r2SCAN predicts that the 20 non-hydroxyl O atoms (those within 4 Å of the defect) at an O vacancy holding two H (charge +2; as one H on metal and a hydroxyl; the missing O was bonded to 1 In, 1 Ga and 1 Zn; nearest metals Zn at 1.9 Å, Ga at 2.0 Å, In at 2.5 Å, Ga at 2.7 Å and Ga at 3.1 Å) in amorphous-phase InGaZnO4 (remark: not checked against measurements; a learned potential made the glass; without the cell's charged background, about 0.2 eV higher per unit of positive charge) has a mean O 1s ΔBE (initial state, same atoms, defective minus defect-free) of 0.16 eV.